{"formula": "Hg15Ni13O28", "sg": "P-3, no. 147", "xc": "DFT (r2SCAN)", "computed energy band gap [eV]": 0.81}
{"formula": "K4HgP2", "sg": "R-3m, no. 166", "xc": "HSE06 with spin-orbit coupling", "computed energy band gap [eV]": 1.70}
{"formula": "Zn6Fe10S21", "sg": "Cm, no. 8", "xc": "hybrid DFT (HSE06)", "computed energy band gap [eV]": 0.00}
{"formula": "Tm3Rh8Sb4", "sg": "Fm-3m", "xc": "hybrid DFT (HSE06)", "remark": "4f levels left out", "computed energy band gap [eV]": 0.00}